First-principles data

At the DFT (r2SCAN) level, Pd5SiSb [P4/mmm] shows a states at the Fermi level per eV per atom of its element (Pd 4d) of 0.24, a states at the Fermi level per eV per atom of its element (Si 3p) of 0.13, a states at the Fermi level per eV per atom of its element (Sb 5s) of 0.043 and a states at the Fermi level per eV per atom of its element (Sb 5p) of 0.72.
At the r²SCAN shifted to the HSE06 gap level, Cr3CsS3 [P63/m] shows a refractive index at long wavelengths of 2.56, an electronic permittivity of 6.54, a refractive index at 589 nm of 3.20, a birefringence at long wavelengths of 0.398, a birefringence at 589 nm of 1.689 and an onset of direct absorption at 1 per μm of 1.88 eV.